Q: What does r2SCAN give for rhenium replacing molybdenum complexed with carbon replacing sulfur in 2H-molybdenum disulphide (2H polytype, at the measured lattice, charge +1, Cs symmetry)?
A: The C-Re bond distance at the defect site is 2.002 Å and the total spin moment m_spin is 0 μB.